We ran r2SCAN+U, scaled to measurement on Ca8GeHf3O16 [P2_1/m, monoclinic] (ion: Mn2+) and found that its r²SCAN+U emission energy E_em of Mn²⁺ is 1.79 eV.